Task: estimate the r2SCAN with HSE06 band edges result for cubic spinel AgIn5S8 (F-43m, no. 216).
Answer: Fermi-level limit for hole doping measured upward from the top of the valence band 0.84 eV and n-type doping limit (E_CBM − EF) -0.70 eV

Q: What does r2SCAN with HSE06 band edges give for O on F's site in CaIn2F8 (C2/m) (site 8j at 0.14 0.19 0.32) (remark: further charges may be stable)?
A: The zero-phonon energy for hole capture at a centre of charge -1 is 3.97 eV, the lattice reorganization energy λ (h⁺ capture, initial q = -1) is 1.86 eV, the mean phonon energy Eph for capture of a hole by the -1 charge state is 39 meV, the lower limit on the Huang–Rhys factor for hole capture by a center of charge -1 is 47.2, the classical energy barrier for hole capture by multiphonon emission at charge -1 is 0.60 eV and the peak photon energy emitted if hole capture by the -1 charge state is radiative is 2.11 eV.

Task: estimate the r²SCAN result for tetragonal Nb2VO6 (001) (P42/mnm, no. 136) (terminated by a half-occupied layer of VO2 over NbO2, from the bulk band edges).
Answer: conduction band minimum below the vacuum level 3.30 eV

Task: estimate the r2SCAN with HSE06 band edges result for Zn_{i} in triclinic RbZn2(HPO4)(PO4) (P-1, no. 2) (under the most favorable growth conditions for the defect) (remark: further charges may be stable).
Answer: formation energy in the +2 charge state with the Fermi level at the valence band maximum -2.34 eV, formation energy in the +1 charge state with the Fermi level at the valence band maximum 0.69 eV and formation energy in the 0 charge state with the Fermi level at the valence band maximum 3.60 eV